Calculated properties

PBEsol ΔSCF on r2SCAN+rVV10 geometries run on hydroxylated anatase TiO₂(001) slab with 4.7 terminally bound OH per nm² of surface, F atom (bonded to 2 Ti of the surface) of reacted HF (split into F (on Ti) and H (on O)), surface coverage 0.78 nm⁻² (remark: its lab check passed, but had no case like this; the real surface's full reconstruction is left out; other products may be lower) finished: core-level F 1s binding energy (from the vacuum level of the adsorbate-free surface, calibrated to one measured line) = 689.12 eV
one-shot HSE06 on r2SCAN+rVV10 orbitals and geometries run on slab model of the orthorhombic Pca21 Hf₀.₅Zr₀.₅O₂ (010) surface (free-standing, 6 cation layers), polar axis c, Hf and Zr in alternate planes, 2×1 cell, bare, doped with 1 La for Hf and 1 interstitial H per 53 Å² cell, dopants in the second cation layer (remark: the same calculation in r2SCAN+rVV10 missed its lab check; the doped film is only metastable with the dopants in the middle; includes a lasting rearrangement of the host with the dopants in the middle) finished: segregation energy from the film's middle (negative if favorable) = -0.628 eV per La